Computed values

r²SCAN gives an O atom (bonded to 1 In and 2 Ga; 3.26 Å from the defect) at interstitial H (charge -1; as a hydroxyl; nearest metals Ga at 2.4 Å, Zn at 2.4 Å, Ga at 2.5 Å, Ga at 2.5 Å and In at 2.8 Å) in non-crystalline In–Ga–Zn oxide with [In]:[Ga]:[Zn] = 1:4:1 (remark: such values missed their lab check; a learned potential made the glass; metals trap two of the electrons, and in HSE06 such forms are almost never as stable as charge +1) a nuclear quadrupole coupling constant C_Q of ¹⁷O of 4.32 MHz and an asymmetry η_Q of the quadrupole coupling tensor of 0.63. HSE06 on r2SCAN geometries predicts that an O atom (neighbours In at 2.11 Å (which has 4 O), In at 2.18 Å (6 O), In at 2.19 Å (5 O), In at 2.23 Å (5 O); 2.67 Å from the defect) at an O vacancy holding one H (charge -1; as H on metal; the missing O was bonded to 3 In; nearest metals In at 1.7 Å, In at 1.9 Å, In at 2.2 Å, In at 3.3 Å and In at 3.7 Å) in amorphous In-Zn oxide (In:Zn = 2:1) (remark: such values missed their lab check; a learned potential made the glass; it may ionize in a larger cell; metals trap two of the electrons, and in HSE06 such forms are almost never as stable as charge +1) has a nuclear quadrupole coupling constant C_Q of ¹⁷O of 2.02 MHz and an asymmetry η_Q of the quadrupole coupling tensor of 0.48. r2SCAN with semicore states gives an O atom (bonded to 3 In at 2.02 to 2.05 Å) in amorphous In-Ga-Zn oxide (In:Ga:Zn = 10:1:1) (defect-free, quenched sample 7) (remark: such values missed their lab check; a learned potential made the glass) a nuclear quadrupole coupling constant C_Q of ¹⁷O of 3.55 MHz. LAK on r2SCAN geometries gives an O atom (bonded to 3 In and 1 Zn; 2.57 Å from the defect) at an O vacancy (charge 0; the missing O was bonded to 1 In, 1 Ga and 2 Zn; nearest metals Ga at 1.6 Å, In at 1.6 Å, Zn at 2.7 Å, Zn at 2.9 Å and Ga at 3.1 Å) in amorphous In-Ga-Zn oxide (In:Ga:Zn = 1:1:2) (remark: such values missed their lab check; a learned potential made the glass) a nuclear quadrupole coupling constant C_Q of ¹⁷O of -1.91 MHz. LAK on r2SCAN geometries predicts that an O atom (bonded to 1 In and 3 Ga; to 2 In and 2 Ga without the defect; 2.50 Å from the defect) at an O vacancy (charge +2; the missing O was bonded to 1 In and 2 Ga; nearest metals In at 2.3 Å, Ga at 2.5 Å, Ga at 2.9 Å, Ga at 3.1 Å and Ga at 3.3 Å) in amorphous ternary oxide containing indium and gallium in a mole ratio of 1 to 5 (remark: such values missed their lab check; a learned potential made the glass; includes a lasting rearrangement of the glass) has a nuclear quadrupole coupling constant C_Q of ¹⁷O of 1.89 MHz. r²SCAN gives an O atom (bonded to 4 In; 3.11 Å from the defect) at an O vacancy holding two H (charge 0; as two H on metals; the missing O was bonded to 3 In; nearest metals In at 1.8 Å, In at 2.3 Å, In at 2.4 Å, In at 3.1 Å and In at 3.3 Å) in amorphous ternary oxide containing indium and zinc in a mole ratio of 5 to 1 (remark: such values missed their lab check; a learned potential made the glass) a nuclear quadrupole coupling constant C_Q of ¹⁷O of -2.75 MHz and an asymmetry η_Q of the quadrupole coupling tensor of 0.49. HSE06 on r2SCAN geometries gives an O atom (bonded to 4 Zn; 2.82 Å from the defect) at interstitial H (charge -1; as H on metal; nearest metals Zn at 1.7 Å, Zn at 1.7 Å, Zn at 2.6 Å, In at 2.6 Å and In at 3.3 Å) in amorphous In-Zn oxide (In:Zn = 1:5) (remark: such values missed their lab check; a learned potential made the glass; usually not the lowest form at this charge) a nuclear quadrupole coupling constant C_Q of ¹⁷O of -1.71 MHz. LAK on r2SCAN geometries gives an O atom (bonded to 4 In; 2.80 Å from the defect) at an O vacancy (charge +2; the missing O was bonded to 3 In; nearest metals In at 2.0 Å, In at 2.1 Å, In at 2.2 Å, In at 3.4 Å and In at 3.6 Å) in amorphous In2O3 (remark: such values missed their lab check; a learned potential made the glass) a nuclear quadrupole coupling constant C_Q of ¹⁷O of 1.03 MHz. r²SCAN predicts that an O atom (bonded to 1 Ga and 2 Zn; to 1 Ga and 3 Zn without the defect; 1.54 Å from the defect) at interstitial H (charge -1; as a hydroxyl; nearest metals Ga at 2.2 Å, Ga at 2.5 Å, Zn at 2.6 Å, Zn at 2.6 Å and Zn at 2.9 Å) in amorphous ternary oxide containing gallium and zinc in a mole ratio of 1 to 5 (remark: such values missed their lab check; a learned potential made the glass; it may ionize in a larger cell; metals trap two of the electrons, and in HSE06 such forms are almost never as stable as charge +1) has a nuclear quadrupole coupling constant C_Q of ¹⁷O of -3.49 MHz and an asymmetry η_Q of the quadrupole coupling tensor of 0.66. HSE06 on r2SCAN geometries predicts that an O atom (bonded to 1 In and 2 Ga; 3.81 Å from the defect) at interstitial H (charge -1; as H on metal; nearest metals In at 1.8 Å, Ga at 2.3 Å, Ga at 2.5 Å, In at 3.0 Å and In at 3.1 Å) in amorphous In-Ga oxide (In:Ga = 1:2) (remark: such values missed their lab check; a learned potential made the glass; usually not the lowest form at this charge) has a nuclear quadrupole coupling constant C_Q of ¹⁷O of -5.59 MHz. r²SCAN gives an O atom (bonded to 1 Ga and 3 Zn; 3.02 Å from the defect) at interstitial H (charge -1; as a hydroxyl; nearest metals Zn at 2.3 Å, Zn at 2.4 Å, Ga at 2.5 Å, Ga at 2.6 Å and Zn at 2.7 Å) in non-crystalline In–Ga–Zn oxide with [In]:[Ga]:[Zn] = 2:3:1 (remark: such values missed their lab check; a learned potential made the glass; metals trap two of the electrons, and in HSE06 such forms are almost never as stable as charge +1) a nuclear quadrupole coupling constant C_Q of ¹⁷O of -2.13 MHz and an asymmetry η_Q of the quadrupole coupling tensor of 0.73. LAK on r2SCAN geometries gives an O atom (bonded to 4 In at 2.13 to 2.24 Å) in amorphous ternary oxide containing indium and gallium in a mole ratio of 2 to 1 (pristine, quenched model 7) (remark: such values missed their lab check; a learned potential made the glass) a nuclear quadrupole coupling constant C_Q of ¹⁷O of -0.94 MHz. r²SCAN gives an O atom (bonded to 4 In and 1 Zn; to 3 In and 1 Zn without the defect; 2.56 Å from the defect) at an O vacancy holding one H (charge +1; as H on metal; the missing O was bonded to 2 In and 2 Zn; nearest metals In at 1.8 Å, In at 2.1 Å, Zn at 2.4 Å, Zn at 2.7 Å and Zn at 2.9 Å) in non-crystalline In–Ga–Zn oxide with [In]:[Ga]:[Zn] = 5:1:6 (remark: such values missed their lab check; a learned potential made the glass; includes a lasting rearrangement of the glass) a nuclear quadrupole coupling constant C_Q of ¹⁷O of 1.36 MHz and an asymmetry η_Q of the quadrupole coupling tensor of 0.77. LAK on r2SCAN geometries predicts that an O atom (bonded to 3 In; 2.06 Å from the defect) at interstitial H (charge -1; as a hydroxyl; nearest metals Ga at 2.3 Å, Ga at 2.6 Å, Zn at 2.6 Å, Ga at 2.7 Å and In at 2.9 Å) in amorphous In-Ga-Zn oxide (In:Ga:Zn = 3:2:1) (remark: such values missed their lab check; a learned potential made the glass; it may ionize in a larger cell; metals trap two of the electrons, and in HSE06 such forms are almost never as stable as charge +1) has a nuclear quadrupole coupling constant C_Q of ¹⁷O of 4.18 MHz. LAK on r2SCAN geometries gives an O atom (bonded to 1 In and 2 Ga at 1.83 to 2.49 Å) in amorphous ternary oxide containing indium and gallium in a mole ratio of 3 to 1 (pristine, quenched model 7) (remark: such values missed their lab check; a learned potential made the glass) a nuclear quadrupole coupling constant C_Q of ¹⁷O of 5.23 MHz. LAK on r2SCAN geometries predicts that an O atom (bonded to 2 In and 1 Zn; to 2 In and 2 Zn without the defect; 3.10 Å from the defect) at interstitial H (charge +1; as a hydroxyl; nearest metals Zn at 2.5 Å, Zn at 2.5 Å, Zn at 2.6 Å, In at 2.7 Å and In at 3.2 Å) in non-crystalline In–Ga–Zn oxide with [In]:[Ga]:[Zn] = 2:1:3 (remark: such values missed their lab check; a learned potential made the glass; includes a lasting rearrangement of the glass) has a nuclear quadrupole coupling constant C_Q of ¹⁷O of -3.69 MHz. HSE06 on r2SCAN geometries predicts that an O atom (bonded to 2 Ga and 1 Zn; 3.12 Å from the defect) at an O vacancy (charge 0; the missing O was bonded to 2 Ga and 1 Zn; nearest metals Ga at 1.4 Å, Ga at 1.7 Å, Zn at 2.1 Å, Ga at 3.5 Å and Ga at 3.8 Å) in amorphous ternary oxide containing gallium and zinc in a mole ratio of 2 to 1 (remark: such values missed their lab check; a learned potential made the glass) has a nuclear quadrupole coupling constant C_Q of ¹⁷O of 5.77 MHz. LAK on r2SCAN geometries predicts that an O atom (bonded to 3 Ga; 3.67 Å from the defect) at interstitial H (charge -1; as H on metal; nearest metals Ga at 1.5 Å, Ga at 2.6 Å, Ga at 3.4 Å, Ga at 3.4 Å and Ga at 3.5 Å) in amorphous Ga2O3 (remark: such values missed their lab check; a learned potential made the glass; usually not the lowest form at this charge) has a nuclear quadrupole coupling constant C_Q of ¹⁷O of 4.95 MHz. HSE06 on r2SCAN geometries predicts that an O atom (bonded to 2 Ga and 1 Zn; 3.38 Å from the defect) at interstitial H (charge -1; as a hydroxyl; nearest metals Zn at 2.2 Å, Zn at 2.4 Å, Ga at 2.5 Å, Ga at 3.0 Å and Ga at 3.0 Å) in amorphous ternary oxide containing gallium and zinc in a mole ratio of 1 to 1 (remark: such values missed their lab check; a learned potential made the glass; metals trap two of the electrons; includes a lasting rearrangement of the glass) has a nuclear quadrupole coupling constant C_Q of ¹⁷O of 4.51 MHz. r2SCAN with semicore states predicts that an O atom (bonded to 1 In, 1 Ga and 2 Zn at 1.86 to 2.40 Å) in non-crystalline In–Ga–Zn oxide with [In]:[Ga]:[Zn] = 1:1:4 (pristine, quenched model 6) (remark: such values missed their lab check; a learned potential made the glass) has a nuclear quadrupole coupling constant C_Q of ¹⁷O of -3.31 MHz. r²SCAN predicts that an O atom (bonded to 3 In; to 4 In without the defect; 3.91 Å from the defect) at an O vacancy holding two H (charge +2; as one H on metal and a hydroxyl; the missing O was bonded to 2 In and 2 Zn; nearest metals Zn at 1.9 Å, In at 2.1 Å, Zn at 2.6 Å, In at 3.0 Å and In at 3.6 Å) in amorphous ternary oxide containing indium and zinc in a mole ratio of 1 to 1 (remark: such values missed their lab check; a learned potential made the glass) has a nuclear quadrupole coupling constant C_Q of ¹⁷O of 4.41 MHz and an asymmetry η_Q of the quadrupole coupling tensor of 0.60. HSE06 on r2SCAN geometries gives an O atom (bonded to 2 In and 2 Ga; 3.25 Å from the defect) at an O vacancy with one H 2.3 Å away (charge -1; as H on metal; the missing O was bonded to 2 In and 1 Zn; the metals nearest to the vacant site are In at 1.6 Å, In at 1.8 Å, Zn at 2.3 Å, Zn at 2.8 Å and Zn at 3.3 Å) in non-crystalline In–Ga–Zn oxide with [In]:[Ga]:[Zn] = 2:1:2 (remark: such values missed their lab check; a learned potential made the glass; metals trap two of the electrons, and in HSE06 such forms are almost never as stable as charge +1) a nuclear quadrupole coupling constant C_Q of ¹⁷O of 2.21 MHz. HSE06 on r2SCAN geometries predicts that an O atom (bonded to 3 Ga; 3.14 Å from the defect) at an O vacancy (charge +2; the missing O was bonded to 2 Ga and 1 Zn; nearest metals Ga at 2.1 Å, Ga at 2.5 Å, Zn at 2.6 Å, Ga at 2.9 Å and Ga at 3.3 Å) in amorphous Ga-Zn oxide (Ga:Zn = 5:1) (remark: such values missed their lab check; a learned potential made the glass; includes a lasting rearrangement of the glass; the sign means little, as η is near 1) has a nuclear quadrupole coupling constant C_Q of ¹⁷O of 4.50 MHz. LAK on r2SCAN geometries gives an O atom (neighbours Ga at 1.96 Å (which has 5 O), In at 2.11 Å (6 O), In at 2.19 Å (6 O), In at 2.27 Å (5 O); 2.09 Å from the defect) at an O vacancy (charge 0; the missing O was bonded to 2 In and 2 Ga; nearest metals Ga at 1.3 Å, In at 1.9 Å, In at 2.2 Å, Ga at 2.6 Å and Ga at 3.6 Å) in amorphous ternary oxide containing indium and gallium in a mole ratio of 1 to 1 (remark: such values missed their lab check; a learned potential made the glass; the sign means little, as η is near 1) a nuclear quadrupole coupling constant C_Q of ¹⁷O of -2.83 MHz and an asymmetry η_Q of the quadrupole coupling tensor of 0.96.